Formula  Case  Functional  Remark  Quadrupole coupling C_Q of ²H [MHz]  Field-gradient asymmetry η
low-density a-InGaZnO4 (ρ = 4.75 g/cm³)  H atom (neighbours Ga at 1.64 Å (which has 3 O), In at 1.98 Å (4 O); nearest O at 2.64 and 2.73 Å) at an O vacancy holding two H (charge 0; as two H on metals; the missing O was bonded to 2 In and 1 Ga; nearest metals Ga at 1.7 Å, In at 2.0 Å, In at 2.4 Å, Ga at 3.3 Å and Zn at 3.8 Å)  HSE06 on r²SCAN geometries  such values missed their lab check, which had only other elements; a learned potential made the glass  0.085  0.03